First-principles data

When Cs2CoH7 [P-42m] is calculated with r2SCAN meta-GGA, the energy of formation is -0.16 eV/atom. When HfGeSe [P4/nmm] is calculated with r2SCAN meta-GGA, the energy of formation is -1.04 eV/atom. When Rb2WSe4 [Pnma] is calculated with HSEsol, the energy of formation is -0.88 eV/atom. We ran r2SCAN meta-GGA on SrCrO2 [Cmcm] and found that its energy of formation is -2.49 eV/atom. We ran DFT (PBEsol) on Cs3CuCoO5 [C2/m] and found that its energy of formation is -1.16 eV/atom. When LiWN2 [P6_3/mmc] is calculated with DFT (PBE), the energy of formation is -0.57 eV/atom. We ran r2SCAN meta-GGA on Ni3P4S2 [P2_1/c] and found that its energy of formation is -0.43 eV/atom. In the lab, CaCO3 (R-3c) shows a formation enthalpy of -1206.9 kJ/mol (limestone (calcite), 298.15 K). We ran r2SCAN meta-GGA on calcite CaCO3 and found that its energy of formation is -2.43 eV/atom. When TaMn4Co10Ge5 [R-3m] is calculated with r2SCAN meta-GGA, the energy of formation is -0.27 eV/atom. We ran r2SCAN+U on Ca4UO5 [R-3m] and found that its energy of formation is -3.09 eV/atom. We ran r2SCAN+rVV10 on CsFeO2 [Ima2] and found that its energy of formation is -1.83 eV/atom. When AsTeCl [P6_3mc] is calculated with r2SCAN+D4, the energy of formation is -0.39 eV/atom. We ran HSEsol on BaZn2Sb2 [Pnma] and found that its energy of formation is -0.66 eV/atom. When Li2PdF5 [I4/m] is calculated with r2SCAN meta-GGA, the energy of formation is -2.24 eV/atom. We ran r2SCAN meta-GGA on InTaO4 [C2/c] and found that its energy of formation is -2.55 eV/atom. We ran DFT (PBE) on Ta6AuSn [Pm-3] and found that its energy of formation is -0.01 eV/atom.